tetragonal ordered Sc<sub>2</sub>Hf<sub>0.5</sub>Zr<sub>0.5</sub>Co<sub>3</sub> (I4/mmm) was studied in GGA-PBEsol, where its mixing energy relative to Sc<sub>2</sub>ZrCo<sub>3</sub> and Sc<sub>2</sub>HfCo<sub>3</sub> in the P4/mmm structure equals 0.291 meV/atom, its Poisson's ratio ν<sub>H</sub> in the Hill approximation equals 0.299, its aggregate compressional wave velocity V<sub>P</sub> equals 5.404 km s⁻¹, its shear sound speed (polycrystalline) equals 2.896 km s⁻¹ and its elastic Debye temperature θ<sub>D</sub> equals 391.1 K.